Formula & Space group & System & Theory & Remark & Result \\
\hline
amorphous Ga-Zn-O with Ga:Zn = 1:2 & - & O atom (neighbours Ga at 1.86 Å (which has 4 O), Zn at 2.01 Å (4 O), Zn at 2.01 Å (4 O), Zn at 2.18 Å (4 O); 2.73 Å from the defect) at an O vacancy (charge +2; the missing O was bonded to 4 Zn; nearest metals Zn at 2.1 Å, Zn at 2.4 Å, Zn at 2.5 Å, Zn at 2.9 Å and Ga at 3.0 Å) & LAK on r2SCAN geometries & such values missed their lab check; a learned potential made the glass; includes a lasting rearrangement of the glass; the sign means little, as η is near 1 & quadrupole coupling C_Q of ¹⁷O 2.62 MHz; field-gradient asymmetry η 0.89 \\
1T'-TaTe2 & C2/m & r2SCAN structure, axes b < c < a & r2SCAN & without dispersion, so weakly bound layers or chains may lie too far apart & mean Fermi velocity 3.96 ×10⁵ m/s \\
the gas-phase reaction Al(dmap)I2 → Al(CH3N(CH2)CH2CH(CH3)O)I + HI & - & dmap: 1-dimethylamino-2-propoxide & transition-state theory on PBE0-D3(BJ) with Lindemann falloff & the same calculation in ωB97M-V missed its lab check on main-group rates; the saddle lies below the separated products; a bond opens before this saddle, over an unknown barrier & log10 of an upper bound on the rate constant in s⁻¹ (300 °C, in 100 Pa of N2) -11.2 \\
fluorinated m-HfO$_2$(-111) slab with F coverage of 18.3 nm⁻² & - & one impact of a neutral 25 eV Ar atom, incident along the normal, aimed at a point 0.1 Å from the middle of the widest gap between the top atoms, on a line that passes 1.73 Å from F 1.0 Å above the top and 1.85 Å from F 0.3 Å above the top, slab at 0 K & r2SCAN & not checked against measurements; one trajectory, not a mean; too near zero to tell its sign & lasting energy change (of the relaxed slab and whatever left it, at rest, over the untouched slab and the free projectile) -0.01 eV \\
NH$_3$-aided reaction of Si(NHSiH$_3$)$_2$(OH)-NHSiH$_3$ (SiN cluster model) with liquid water to break the Si-N bond & - & with 3 extra explicit water molecules and 1 M etchant, via an associative route & LC-ωPBE-D3(BJ)/SMD//B3LYP-D4 & this method missed its lab check & Gibbs energy of the reactant complex relative to the separated reactants (25 °C) 19.8 kJ/mol; Gibbs energy of the first transition state relative to the separated reactants (Si-O forms, 25 °C) 63.0 kJ/mol; Gibbs energy of the first intermediate relative to the separated reactants (adduct, 25 °C) 59.9 kJ/mol; Gibbs energy of the second transition state relative to the separated reactants (H transfer, 25 °C) 63.7 kJ/mol; Gibbs energy of the second intermediate relative to the separated reactants (adduct, 25 °C) 62.2 kJ/mol; Gibbs energy of the third transition state relative to the separated reactants (H transfer, 25 °C) 67.9 kJ/mol \\
an extra Rh atom in amorphous Al2O3 & - & charge 0, mean over cells' lowest sites & r2SCAN & not checked against measurements; a learned potential made the glass & solution energy (against bulk Rh) 3.19 eV; solution energy (against a free Rh atom) -2.21 eV \\
reaction SiH4* → SiH3* + H* on Ni/Si-terminated NiSi(111) precovered with 1.9 acac per nm² & - & 1.54 nm² cell, acac: acetylacetonate & r2SCAN+rVV10//rev-vdW-DF2 & not checked against measurements & reaction energy (each species adsorbed separately) -1.23 eV \\
free-standing (001) slab of polar orthorhombic (Pca21) Hf$_{0.5}$Zr$_{0.5}$O$_2$ with 6 cation layers & - & polar axis along [001], Hf and Zr ordered in alternate layers, 1×2 supercell, OH⁻ and H⁺ adsorbed on the positive and negative faces respectively, 2 of each per 53 Å² & r2SCAN+rVV10 & not checked against measurements & mean cation Bader charge in cation layer 1 (counted from the polarization's positive face) 2.62 e; mean cation Bader charge in cation layer 2 (counted from the polarization's positive face) 2.66 e; mean cation Bader charge in cation layer 3 (counted from the polarization's positive face) 2.67 e; mean cation Bader charge in cation layer 4 (counted from the polarization's positive face) 2.67 e; mean cation Bader charge in cation layer 5 (counted from the polarization's positive face) 2.67 e; mean cation Bader charge in cation layer 6 (counted from the polarization's positive face) 2.62 e \\